- AuBa6Pd2Rh in R3, neutral interstitial Pd, 30-atom supercell: HSE density of states N(E) averaged over approximately E_F ± 0.4 eV 0.478 states/eV per atom
- AuMgY4Zn2 in R-3m, neutral Mg-site vacancy, 32-atom supercell: HSE density of states N(E) averaged over approximately E_F ± 0.4 eV 0.621 states/eV per atom
- MgO4V2 in I41/amd, Mn atom occupying a vanadium lattice site, sublattice concentration 1/8: DFT-LDA (remark: not the ground state) density of states N(E) averaged over approximately E_F ± 0.4 eV 0.677 states/eV per atom, degree of spin polarisation around E_F 70.36 %, net spin magnetisation per cell 17.07 μB, highest spin moment of any atom 3.885 μB
- COTi2 in P4/mmm: LAK density of states N(E) averaged over approximately E_F ± 0.4 eV 0.459 states/eV per atom, excess enthalpy over a mechanical mixture of Fm-3m TiC and Fm-3m TiO -137.4 meV atom⁻¹
- FeRh4 in I4/mmm, Co atom occupying a Fe lattice site, sublattice concentration 1/5: r²SCAN (remark: not the ground state) density of states N(E) averaged over approximately E_F ± 0.4 eV 1.153 states/eV per atom, degree of spin polarisation around E_F 0.15 %, net spin magnetisation per cell 18.23 μB, highest spin moment of any atom 3.300 μB
- BMg2Ni3 in R-3m: AM05 density of states N(E) averaged over approximately E_F ± 0.4 eV 0.482 states/eV per atom
- TiCo7Al8 in Fd-3m, far pair: r2SCAN+rVV10 (remark: doubtful) density of states N(E) averaged over approximately E_F ± 0.4 eV 0.447 states/eV per atom, degree of spin polarisation around E_F 45.07 %, net spin magnetisation per cell 6.07 μB, highest spin moment of any atom 0.864 μB
- Sc4As3Te in Cmmm, I substituting for Te, 1 in 4: r²SCAN density of states N(E) averaged over approximately E_F ± 0.4 eV 0.330 states/eV per atom